DFT results

Within DFT-PBEsol, the (010) face of Sr$_2$N$_2$Cl (space group C2/c) (6.1 Å slab) is found to have a surface formation energy of 0.7 J m-2. Within optB86b-vdW, the (100) surface of CaBiO2I (space group I4mm) (8.0 Å film) (remark: doubtful: it includes the strain energy of another functional's geometry) is found to have a surface formation energy of 0.7 J m-2. The (100) face of Ga$_5$PAs$_2$Sb$_2$ (space group I$\bar{4}$m2) (8.2 Å slab) was studied in hybrid DFT (HSE06), where its surface formation energy equals 0.6 J m-2. Within vdW-DF-C09, the (101) face of MnK$_2$Cl$_4$Br$_2$ (space group I4/mmm) (5.7 Å slab) (remark: doubtful: it includes the strain energy of another functional's geometry) is found to have a surface formation energy of 0.2 J m-2.